Crystal	System	Theory	Remark	Result
α-cristobalite SiO2(101) with 4.9 single silanols per nm²	band of the torsion of OH bonded to Si (the lower in wavenumber of 2 such; one mode per cell) at the reacting site after the step O-H* + SiPh(OMe)3 → O-SiPh(OMe)2* + MeOH, 1.6 nm² cell	PBEsol	not checked against measurements; the product may have lower forms; less sure, as it couples to atoms that were held; rough, from few k-points	infrared intensity per cell, sum of the two in-plane polarizations 170 km/mol
Si(100)-(2×1), with one H on each dimer atom	band of the C-C stretch of CH bonded to two C and Hf (2 modes per cell) at the reacting site after the step Si-H* + HfCp(NMe2)3 → Si-Hf(C5H5)(NMe2)2* + HNMe2, 1.2 nm² cell	PBEsol	not checked against measurements; the product may have lower forms	IR intensity per cell with the field normal to the surface 0.4 km/mol
hydroxylated monoclinic HfO2(001) (bridging OH density 7.6 nm⁻²)	band of the O-H stretch of OH bonded to two Hf (one mode per cell) at the reacting site before the step O-H* + SiMe3(NMe2) → O-SiMe3* + HNMe2, supercell cross-section 1.1 nm²	PBEsol	not checked against measurements	IR intensity per cell with the field normal to the surface 10 km/mol
β-Si3N4(0001) with 6.0 NH2/nm² and 6.0 NH/nm²	band of the symmetric N-H stretch of hydrogen-bonded NH2 bonded to Si (one mode per cell) at the reacting site after the step N-H* + MoCl5 → N-MoCl4* + HCl, supercell cross-section 1.5 nm²	r²SCAN+rVV10	not checked against measurements; the product may have lower forms	IR intensity per cell with the field normal to the surface 10 km/mol
hydroxylated α-Al2O3(0001), with 15.3 bridging OH per nm²	band of the O-H stretch of hydrogen-bonded OH bonded to two Al (one mode per cell) at the reacting site before the step O-H* + MoF6 → O-MoF5* + HF, 1.4 nm² cell	r²SCAN+rVV10	not checked against measurements	IR intensity per cell with the field normal to the surface 0.3 km/mol